Computed values

r²SCAN run on monoclinic Sr2Ni2GeP (P21) finished: ρ_calc = 5.34 g cm⁻³, formation energy ΔEcp relative to the most competing phases = 34 meV per atom, cohesive energy per atom = 4.11 eV per atom, total density of states (TDOS) at EF = 0.64 per eV per atom
RPBE run on hexagonal Ta2Si2N5 (0001) (P63/mmc), slab: large finished: RPBE adsorption energy of O = 3.21 eV